DFT results

rock-salt SrO with 4 Be for Sr in 16 formula units, one quasi-random cell, stress-free | HSE06 on r²SCAN+rVV10 geometries (remark: not checked against measurements) | E − [0.75 E(rs-SrO) + 0.25 E(wz-BeO)]: 249.2 meV per formula unit